Computed values

Q: What does r2SCAN+rVV10 give for SrSn₂O₃ (strontium tin oxide) (Pcca)?
A: The depth of the monolayer valence band maximum below the vacuum level is 5.84 eV, the monolayer EA is 2.89 eV, the vertical distance between the top and bottom atoms of a layer is 5.55 angstrom, the layer strain upon isolation from the bulk is 0.0 %, the layer-to-layer distance in the crystal is 9.64 angstrom and the shortest interlayer contact is 4.30 angstrom.

Task: estimate the r2SCAN+rVV10 result for bismuth(III) selenide (P3̄m1).
Answer: depth of the monolayer valence band maximum below the vacuum level 6.20 eV, monolayer EA 5.00 eV, vertical distance between the top and bottom atoms of a layer 7.00 angstrom, layer strain upon isolation from the bulk -0.2 %, layer-to-layer distance in the crystal 9.97 angstrom and shortest interlayer contact 3.83 angstrom

Q: What does r2SCAN+rVV10 give for AcIF₂ (P3̄m1)?
A: The depth of the monolayer valence band maximum below the vacuum level is 7.07 eV, the monolayer EA is 2.09 eV, the vertical distance between the top and bottom atoms of a layer is 8.29 angstrom, the layer strain upon isolation from the bulk is 0.0 %, the layer-to-layer distance in the crystal is 11.74 angstrom and the shortest interlayer contact is 4.26 angstrom.

Q: What does r2SCAN+rVV10 give for C6H5O3PSn (Cc)?
A: The depth of the monolayer valence band maximum below the vacuum level is 5.36 eV, the monolayer EA is 1.40 eV, the vertical distance between the top and bottom atoms of a layer is 12.56 angstrom, the layer-to-layer distance in the crystal is 11.57 angstrom and the shortest interlayer contact is 2.17 angstrom.